DFT results

compound & symmetry & system & functional & remark & result \\
\hline
NbCrS$_5$ & P2$_1$/m & atomically thin sheet, 2-layer & rVV10 & - & average DOS within approximately ±0.2 eV of the Fermi level 0.329 states/eV per atom; spin polarization P close to the Fermi level 66.73 %; max. atomic spin moment m$_s$ 2.447 μ_B \\
AgCuGa$_2$Se$_4$ & Amm2 & - & r2SCAN meta-GGA & - & mean atomic volume 23.3 Å3/atom \\
Ge$_7$Si$_5$C$_4$ & P1 & boron substitutional on carbon (site 1 of 4), 1 out of 8 & DFT (PBEsol) & - & substitution energy -1.33 eV \\
NaSrVF6 & P312 & neutral F interstitial, 27-atom cell, from the pure elements & DFT (PBEsol) & - & E$_f$ -2.72 eV \\
TaV$_5$Nb & P$\bar{1}$ & - & DFT-LDA & - & average DOS within approximately ±0.4 eV of the Fermi level 1.515 states/eV per atom \\
Ni3Cu4 & I4/mmm & - & r2SCAN+rVV10 & - & average DOS within approximately ±0.4 eV of the Fermi level 0.768 states/eV per atom; spin polarization P close to the Fermi level -37.67 %; max. atomic spin moment m$_s$ 0.678 μ_B \\
MgCo$_6$AsP$_3$ & P$\bar{6}$m2 & manganese substitutional on cobalt (4-fold site), 1 out of 18 & rev-vdW-DF2 & doubtful: it includes the strain energy of another functional's geometry & substitution energy 0.40 eV \\
Pb$_7$S$_5$Se$_2$ & P$\bar{1}$ & - & r2SCAN meta-GGA & doubtful & electron effective mass m* 0.17 m_0 \\
PbRu$_2$TiO$_6$ & R3 & tin substitutional on lead, 1 out of 4 & HSE06 hybrid DFT & - & average DOS within approximately ±0.4 eV of the Fermi level 0.040 states/eV per atom; spin polarization P close to the Fermi level -61.41 %; net spin magnetisation per cell 6 μ_B; max. atomic spin moment m$_s$ 1.036 μ_B \\
MoRu & C2 & (100)-oriented surface, film 14.0 angstroms in thickness & vdW-DF-cx & doubtful: it includes the strain energy of another functional's geometry & surface energy per unit area 3.36 J/m^2 \\
CaZnIn$_4$ & - & thin (110)-oriented layer, ~13 Å thick, indexed on the ordered crystal's axes, outermost Ca replaced by Mg & r2SCAN meta-GGA & - & electron work function 4.04 eV \\
Mn$_2$Fe$_3$Ni$_7$ & F222 & platinum substitutional on nickel (site 3 of 5), Pt doping level: 4.76% & r2SCAN meta-GGA & - & average DOS within approximately ±0.4 eV of the Fermi level 0.620 states/eV per atom; spin polarization P close to the Fermi level -51.03 %; net spin magnetisation per cell 62.8 μ_B; max. atomic spin moment m$_s$ 3.623 μ_B \\
SrAuZnSi$_2$ & I$\bar{4}$m2 & neutral missing gold atom, 25-atom cell, chemical potentials of the pure elements & r2SCAN meta-GGA & - & E$_f$ 1.46 eV \\
Ni$_3$GeSe$_4$ & I$\bar{4}$2m & (100)-oriented surface, film 10.7 angstroms in thickness & HISS & - & electron work function 5.17 eV \\
AuIn$_4$Sb & R$\bar{3}$m & - & r2SCAN meta-GGA & - & calculated electronic band gap 0.00 eV \\
CdB$_2$GeO$_6$ & R$\bar{3}$ & beryllium substitutional on boron, 1 out of 8 & r2SCAN meta-GGA & - & net spin magnetisation per cell 1 μ_B; max. atomic spin moment m$_s$ 0.178 μ_B \\
Hg$_3$AsS$_4$Br & P6$_3$mc & copper substitutional on mercury, 1 out of 12 & DFT (PBEsol) & - & a-axis length 7.404 Å; unit-cell parameter c 9.300 Å; average nearest-neighbor distance at the 3-coordinate dopant site 2.269 Å; volume change per atom -0.799 % \\
SrLaTi$_2$O$_6$ & Pmn2$_1$ & neutral lanthanum-on-strontium antisite defect, cell size N$_{atoms}$ = 40 & vdW-DF & - & average DOS within approximately ±0.4 eV of the Fermi level 0.346 states/eV per atom \\
AgCu$_6$In & P$\bar{6}$m2 & neutral interstitial hydrogen atom, 24-atom cell, chemical potentials of the pure elements & MACE-MPA-0 (machine-learned potential) & - & E$_f$ 0.19 eV \\
β-BiI & - & chlorine substitutional on iodine (site 2 of 2), 1 out of 12 & SevenNet-0 (machine-learned potential) & doubtful: it includes the strain energy of another functional's geometry & substitution energy -0.44 eV \\
BaH$_4$O$_2$Br$_2$ & C2/c & neutral missing hydrogen atom (site 1 of 2), 36-atom cell, chemical potentials of the pure elements & DFT-LDA & doubtful: it includes the strain energy of another functional's geometry & E$_f$ 2.98 eV \\
HfNiAl$_5$ & P4/mmm & neutral interstitial hydrogen atom, cell size N$_{atoms}$ = 28 & r2SCAN meta-GGA & - & average DOS within approximately ±0.4 eV of the Fermi level 0.305 states/eV per atom \\
Zr$_5$CoPb$_3$ & P6$_3$/mcm & aluminum substitutional on cobalt, 1 out of 4 & DFT (PBEsol) & - & average DOS within approximately ±0.4 eV of the Fermi level 0.825 states/eV per atom \\
Hf4VC5 & I4/mmm & - & DFT (PBEsol) & without LO-TO splitting & highest optical phonon frequency at Γ 771 cm⁻¹ \\
Ag$_2$V$_3$S$_6$Te & P$\bar{6}$2m & (10$\bar{1}$0)-oriented surface, film 9.4 angstroms in thickness & HSE06 hybrid DFT & doubtful: it includes the strain energy of another functional's geometry & surface energy per unit area 0.94 J/m^2 \\
SrFeRhAs$_2$ & I$\bar{4}$m2 & (100)-oriented surface, film 7.9 angstroms in thickness & r2SCAN meta-GGA & - & average DOS within approximately ±0.2 eV of the Fermi level 0.403 states/eV per atom; spin polarization P close to the Fermi level 33.12 %; max. atomic spin moment m$_s$ 2.507 μ_B \\
Li$_2$LaBiSe$_4$ & P2/m & neutral missing lanthanum atom, 32-atom cell, chemical potentials of the pure elements & r2SCAN meta-GGA & doubtful: it includes the strain energy of another functional's geometry & E$_f$ 8.48 eV \\
Sc3Ru3Ge2Si & P-62m & - & SevenNet-0 (machine-learned potential) & - & minimum optical phonon frequency ω$_{min}$ at the Γ point (imaginary modes negative) 83.96 cm⁻¹ \\
TaSn$_3$S$_7$Se & P3m1 & niobium substitutional on tantalum, 1 out of 4 & HSE06+D3(BJ) & doubtful: it includes the strain energy of another functional's geometry & substitution energy 0.06 eV \\
Ni3Sb & Pm-3n & neutral Sb-on-Ni antisite, 32-atom cell & HSE06 hybrid DFT & - & average DOS within approximately ±0.4 eV of the Fermi level 0.460 states/eV per atom \\
Ta3Nb5N6 & Amm2 & - & r2SCAN meta-GGA & - & E$_f$ -1.10 eV per atom \\
NbRh & - & (001) film, about 11 Å thick, with Zr for the outermost Nb & r2SCAN meta-GGA & - & electron work function 4.04 eV \\